Calculated properties

* KAgZrS$_3$ (P2$_1$/m, #11): DD-r²SCANH with spin-orbit coupling computed energy band gap 1.95 eV
* CoIn$_{16}$Si$_{15}$O$_{48}$ (P312, #149): HSE06 computed energy band gap 2.41 eV
* Cd5ZnO6 (C2/m), interstitial N: r2SCAN (remark: may include the filling of a band) binding energy of a single interstitial N atom -3.87 eV
* CuSiAsTe (R3m, #160): RPBE (remark: −0.76 eV and −0.52 eV on other faces) RPBE-calculated adsorption energy E$_{ads}$ for COOH -1.04 eV
* Ti$_6$Ge$_5$ (Ibam, #72), (001) surface plane: r2SCAN work function 3.55 eV
* V$_2$SiO$_7$ (Pa-3, #205): r2SCAN volume 13.5 A^3/atom
* Au$_2$Cd$_3$ (R-3m, #166): r2SCAN enthalpy of formation -0.16 eV/atom
* Cu8PdB8C31N32 (P1): r2SCAN (remark: the magnetic order is undecided) max. atomic moment 1.04 Bohr magnetons, magnetic polarization J 0.02 T, min(E$_{non}$-FM) − E$_{FM}$ 0.0 meV per magnetic atom
* KTaO3 (Pm-3m), (310) surface: r²SCAN+rVV10 surface formation energy 1.34 J/m^2
* half-Heusler hafnium nickel stannide: r²SCAN+rVV10 ρ 10.65 g/cc, signed distance to the hull of all other phases (positive above) -194 meV per atom, cohesive energy of the solid 5.72 eV/atom; vs lab value: density 10.5 g/cm³ (AgAsMg type, powder, X-ray density)
* ErRhP (Pnma, #62): r2SCAN modulus of elasticity in shear 86 GPa, Young's modulus 217 GPa
* Y$_5$CS$_4$ (I4/m, #87): r²SCAN+rVV10 ρ 4.82 g/cc, signed distance to the hull of all other phases (positive above) 20 meV per atom, cohesive energy of the solid 6.21 eV/atom, density of states at the Fermi energy 0.35 per eV per atom